Simulation summary

PBE gives the barium palladium oxide BaPdO2 [Imma, No. 74] (at the lattice parameters of PbPdO2) a ⟨d_NN⟩ of 2.130 Å.

PBE predicts that the hafnium tungsten oxide HfWO5 [Pm, No. 6] ((100) plane strained biaxially by +3%, remaining dimensions unchanged) has a ⟨d_NN⟩ of 1.931 Å, a minimum first-shell distance around W of 1.814 Å and a first-shell W bond distance (max.) of 2.098 Å.

PBEsol predicts that a 2D slab of ZrS2 (zirconium disulphide) (both in-plane lattice constants changed by -1.5%) has a ⟨d_NN⟩ of 2.554 Å, a z_max − z_min of the atomic positions of 3.166 Å, a minimum first-shell distance around Zr of 2.554 Å and a first-shell Zr bond distance (max.) of 2.554 Å.

PBEsol predicts that BaSi2 [P6/mmm] (+1% uniaxial strain along [1-100], other dimensions held) has a ⟨d_NN⟩ of 2.736 Å, a minimum first-shell distance around Ba of 3.451 Å and a first-shell Ba bond distance (max.) of 3.468 Å.

PBEsol gives a 2D slab of Fe2SbCl (at the lattice parameters of Fe2AsCl) a ⟨d_NN⟩ of 2.462 Å, a z_max − z_min of the atomic positions of 3.691 Å and an average of the 4 shortest interatomic distances from the Sb site of 2.618 Å.

PBEsol gives the barium calcium titanium oxide BaCaTi2O6 [Fm-3m, No. 225] (at the lattice parameters of BaPbTi2O6) a ⟨d_NN⟩ of 2.140 Å and an average of the 12 shortest interatomic distances from the Ca site of 2.795 Å.

PBE+D3(BJ) predicts that 2H-stannic sulfide [P-3m1, No. 164] ((0001) plane strained biaxially by -2.4%, remaining dimensions unchanged) has a ⟨d_NN⟩ of 2.557 Å, a minimum first-shell distance around S of 2.557 Å and a first-shell S bond distance (max.) of 2.557 Å.

PBEsol predicts that the indium gallium oxide InGaO3 [R3c, No. 161] (+4.5% [0001] uniaxial strain, lateral dimensions fixed) has a ⟨d_NN⟩ of 1.993 Å, a minimum first-shell distance around Ga of 1.956 Å and a first-shell Ga bond distance (max.) of 2.164 Å.